DFT results

With PBEsol on rescaled r2SCAN geometries, we obtain for a free-standing (111) slab, 0.92 nm thick, of cobalt disilicide (space group Fm-3m, #225) (9 atomic layers, both faces Si-terminated and cut 0.77 Å above the next Co layer, 300 K, current along [10-1]) (remark: not checked against measurements) a ballistic electrical conductance per unit transverse length of 11.6 G₀/nm, a ballistic conductance per unit cross-sectional area of 0.977 ×10¹⁵ S/m², an area-normalized ballistic conductance relative to bulk of 1.22 and a conductivity relative to bulk at the same constant relaxation time of 0.734.
With PBEsol + non-self-consistent spin-orbit coupling on rescaled r2SCAN geometries, we obtain for a free-standing (110) slab, 3 nm thick, of iridium (space group Fm-3m, #225) (22 atomic layers, 300 K, current along [001]) (remark: not checked against measurements) a ballistic electrical conductance per unit transverse length of 40.8 G₀/nm, a ballistic conductance per unit cross-sectional area of 1.06 ×10¹⁵ S/m², an area-normalized ballistic conductance relative to bulk of 0.545 and a conductivity relative to bulk at the same constant relaxation time of 0.304.
With RPBE on rescaled r2SCAN geometries, we obtain for a free-standing (100) slab, 1.75 nm thick, of cobalt monosilicide (space group P2_13, #198) (32 atomic layers, both faces Co/Si-terminated and cut 0.87 Å above the next Co/Si layer, 300 K, current along the less conductive in-plane <100> axis) (remark: not checked against measurements; functionals differ widely on its moments) a ballistic electrical conductance per unit transverse length of 4.14 G₀/nm, a ballistic conductance per unit cross-sectional area of 0.180 ×10¹⁵ S/m², an area-normalized ballistic conductance relative to bulk of 2.39, a conductivity relative to bulk at the same constant relaxation time of 2.03 and a majority-spin ballistic conductance fraction G_maj/(G_maj + G_min) of 60 %.
With RPBE on rescaled r2SCAN geometries, we obtain for a free-standing (001) slab, 1.17 nm thick, of tungsten disilicide (space group I4/mmm, #139) (9 atomic layers, both faces Si-terminated and cut 1.29 Å above the next W layer, 300 K, current along [010]) (remark: not checked against measurements) a ballistic electrical conductance per unit transverse length of 5.99 G₀/nm, a ballistic conductance per unit cross-sectional area of 0.393 ×10¹⁵ S/m², an area-normalized ballistic conductance relative to bulk of 3.00 and a conductivity relative to bulk at the same constant relaxation time of 1.80.